Calculated properties

According to r2SCAN+rVV10, SrI$_2$ in Pnma, #62 has an average Bader volume per Sr atom of 20.7 Å3 and an average Bader volume per I atom of 52.0 Å3.